Calculated properties

compound	space group	system	theory	result
HfTiGe2	R-3m, rhombohedral	-	PET-OMAD-S (machine-learned potential)	volume 18 Å³ per atom
NiS3	Pmmm	-	PET-OMat-S (machine-learned potential)	volume 15 Å³ per atom
MoReS6	P4/m	-	DFT-PBE	density of states within about 0.2 eV of the Fermi level 0.358 states/eV per atom
Mn3Co3Pt2	P-4m2, tetragonal	+0.5% uniaxial strain along [001]	DFT-PBE	volume 13 Å³ per atom
1T-HfS2	P-3m1, trigonal	-2% biaxial strain in the (0001) plane	PET-MAD-S 1.6+D3(BJ) (machine-learned potential)	energy relative to the unstrained cell 9.704 meV/atom; mean in-plane stress, positive in tension -3.619 GPa
TiNiCuCd	P4mm, tetragonal	-	DFT-PBE	volume 15 Å³ per atom
NaLiNb2O6	R3, rhombohedral	at 4 GPa	HSE06@PBE	computed band gap 5.1 eV
Ca3GeSe4	Pm-3m, cubic	-	PBE0	computed band gap 2.0 eV